manganese platinum oxide (Mn2PtO6) [P4_2/mnm]
functional: r2SCAN+U
volumetric mass density: 7.57 g/cc
formation energy with respect to competing phases: 6 meV per atom

potassium copper oxide (K3CuO2) [Ibam]
functional: r2SCAN+rVV10
total magnetic moment per atom: 0.0 μ_B/atom

sodium vanadium oxide (Na2V3O6) [Cm]
functional: DFT (r2SCAN)
total magnetic moment per atom: 0.5 μ_B/atom

SrSn4 intermetallic [Cmcm]
functional: DFT (PBE)
total magnetic moment per atom: 0.0 μ_B/atom